Computed values

compound, symmetry, system, theory, remark, result, experimental value
cubic CaCu₇O₁₂, "Im3̄, No. 204", "Hᵢ⁰ center, 40-atom supercell, elemental reference states", r²SCAN+D3(BJ)-ATM, -, ΔEf -1.01 eV, -
tetragonal Hf₂Pt₃, "I4/mmm, No. 139", "(001) slab, 14.6 Å thick", DFT (PBEsol), -, surface energy per unit area 2.32 J/m², -
orthorhombic SrSnO₃ (strontium stannate), "Imma, No. 74", "Pd_{Sn} center, 1 in every 6 substituted", r2SCAN meta-GGA, -, calculated largest spacing between adjacent energy levels near the Fermi level 1.790 eV; calculated gap between the highest occupied and lowest unoccupied levels 1.790 eV, "undoped SrSnO3 (perovskite, Pnma): optical gap = 4.06 eV"
tetragonal ordered Hf₀.₇₅Zr₀.₂₅C, "P4/mmm, No. 123", "Sc_{Hf} center (site 1 of 2), 1 in every 12 substituted", PET-MAD-S 1.6 (machine-learned potential), -, energy of substitution 0.99 eV, -
orthorhombic GeS₂ (germanium disulfide), "Fdd2, No. 43", "Bi_{S} center (site 2 of 3), 1 in every 24 substituted", HSE06 hybrid DFT, -, calculated gap between the highest occupied and lowest unoccupied levels 1.409 eV; cell spin magnetic moment 1 Bohr magnetons; largest on-site spin moment 0.400 Bohr magnetons, -
A15 Nb₃Ir, -, "Mg_{Ir} center, 1 in every 8 substituted", HSE06 hybrid DFT, -, mean density of states in a window of roughly ±0.4 eV centred on EF 0.562 states/eV per atom, -
orthorhombic La₃BiO₇, "Cmcm, No. 63", "Ca_{La} center (7-fold site), 1 in every 12 substituted", SevenNet-l3i5 (machine-learned potential), -, energy of substitution 2.88 eV, -
monoclinic MgCu₂SiSe₃Te, "Cm, No. 8", -, HSE06 hybrid DFT, -, calculated E_gap 1.82 eV, -
tetragonal In₆GaAs₇, "I4̄m2, No. 119", "V_{As}⁰ center (site 2 of 4), 28-atom supercell, elemental reference states", PET-MAD-S 1.6 (machine-learned potential), -, ΔEf 2.60 eV, -
trigonal TiPt₃Se₈, "P3̄m1, No. 164", "V_{Pt}⁰ center (site 2 of 2), 36-atom host supercell", GFN1-xTB (tight binding), -, mean density of states in a window of roughly ±0.4 eV centred on EF 0.736 states/eV per atom, -
orthorhombic Y₂Rh₃Sn₅, "Cmc2₁, No. 36", -, DFT (PBEsol), -, mean density of states in a window of roughly ±0.4 eV centred on EF 0.434 states/eV per atom, -
InGaPAs, Pmm2, "(100) surface, 10.1 Å film", r2SCAN meta-GGA, -, calculated E_gap 1.07 eV, -
orthorhombic HfTi₂N₄, "Cmcm, No. 63", "Heᵢ⁰ center, 42-atom host supercell", HSE06 hybrid DFT, -, mean density of states in a window of roughly ±0.4 eV centred on EF 0.029 states/eV per atom, -
orthorhombic Na₂MgCl₂Br₂, "Cmmm, No. 65", -, DFT (PBEsol), -, cell volume per atom 25.6 A^3/atom, -
Ti8C4O3, C2/m, "neutral C interstitial, 30-atom cell, from the pure elements", mBEEF, doubtful: it includes the strain energy of another functional's geometry, ΔEf -1.94 eV, -
Pd2NiTe4, C2/m, "(010) surface, 10.2 Å film", DFT (PBEsol), -, surface energy per unit area 0.64 J/m², -